According to WC, NbGaO4 (#30) has an electron effective mass of 1.28 m_e.